DFT results

At the DFT (r2SCAN) level, V_O in a-InGaZnO4 (cooling rate 270 K/ps) (averaged over all O with 1 In and 2 Zn nearest neighbours) (remark: a learned potential made the glass; not checked against measurements) shows an energy referenced to the average over O sites, charge +2 of -0.47 eV.

According to DFT (r2SCAN), oxygen vacancy in amorphous indium–gallium–zinc oxide (In:Ga:Zn atomic ratio 1:3:2) (averaged over all O with 2 In and 1 Ga nearest neighbours) (remark: a learned potential made the glass; not checked against measurements) has an energy referenced to the average over O sites, charge +2 of -0.11 eV.

At the DFT (r2SCAN) level, interstitial H in amorphous In-Ga-Zn oxide (In:Ga:Zn = 2:1:1) (mean over O sites bonded to 2 In + 2 Zn) (remark: a learned potential made the glass; not checked against measurements) shows an energy referenced to the average over O sites, charge +1 of 0.02 eV.

According to DFT (r2SCAN), oxygen vacancy in amorphous indium–gallium–zinc oxide (In:Ga:Zn atomic ratio 2:1:3) (averaged over all O with 1 In and 3 Zn nearest neighbours) (remark: a learned potential made the glass; not checked against measurements) has an energy referenced to the average over O sites, charge +2 of -0.10 eV.